Computed values

α-quartz SiO2(10-10) surface with 7.6 vicinal silanols/nm², band of the Si-O stretch of OH bonded to Si (the higher in wavenumber of 2 such; 3 modes per cell) at the reacting site before the step O-H* + HfCl4 → O-HfCl3* + HCl, in-plane cell area of 1.3 nm²; rev-vdW-DF2 (remark: not checked against measurements); infrared intensity (per cell, field normal to the surface) 290 km/mol